{"compound": "NiPt2", "space_group": "Pnma", "method": "DFT-r2SCAN", "Fermi-level density of states g(EF) in the presence of SOC [per eV per atom]": 0.96, "cohesive energy with SOC [eV/atom]": 5.04}
{"compound": "Ba2SmReO6", "space_group": "Fm-3m", "method": "DFT-r2SCAN", "Vzz(Ba) [×10²¹ V/m²]": -0.06, "Ba-site field-gradient asymmetry parameter": 0.00, "Ba quadrupolar coupling magnitude [MHz]": 0.370, "highest Ba NQR frequency [MHz]": 0.185, "Vzz(O) [×10²¹ V/m²]": 1.64, "O-site field-gradient asymmetry parameter": 0.12}